Calculated properties

tetragonal InGaSb2(100) [zincblende (110)]/orthorhombic GeSe(100) interface
functional: r2SCAN+rVV10 with HSE06 band edges
valence band step from GeSe to InGaSb2: 0.316 eV
conduction band step from GeSe to InGaSb2: -0.904 eV

tetragonal BaMoO4(001)/cubic NaCl(100) interface
functional: r2SCAN+rVV10 with HSE06 band edges
valence band step from NaCl to BaMoO4: -0.207 eV
conduction band step from NaCl to BaMoO4: -1.37 eV

rhombohedral RbTmS2(10-14)/monoclinic As2S3(010) interface
functional: r2SCAN+rVV10 with HSE06 band edges
remark: 4f levels left out
valence band step from As2S3 to RbTmS2: 0.916 eV
conduction band step from As2S3 to RbTmS2: 1.39 eV

rhombohedral InGaZnO4(11-20)/orthorhombic InS(010) interface
functional: r2SCAN+rVV10 with HSE06 band edges
valence band step from InS to InGaZnO4: -2.34 eV
conduction band step from InS to InGaZnO4: -1.24 eV

cubic ZrO2(110)/cubic CdS(110) interface
functional: r2SCAN+rVV10 with HSE06 band edges
valence band step from CdS to ZrO2: -1.33 eV
conduction band step from CdS to ZrO2: 1.56 eV

orthorhombic MoO3(100)/monoclinic As2Te3(001) interface
functional: r2SCAN+rVV10 with HSE06 band edges
valence band step from As2Te3 to MoO3: -3.27 eV
conduction band step from As2Te3 to MoO3: -0.733 eV

Fm-3m SrO(100) on Fm-3m PrN(100), fit 2
functional: r2SCAN+rVV10 with HSE06 band edges
remark: 4f levels left out
valence band step from PrN to SrO: -2.16 eV
conduction band step from PrN to SrO: 2.20 eV

tetragonal PrOCl(001)/cubic MgSe(100) interface
functional: r2SCAN+rVV10 with HSE06 band edges
remark: 4f levels left out
valence band step from MgSe to PrOCl: -2.62 eV
conduction band step from MgSe to PrOCl: 0.735 eV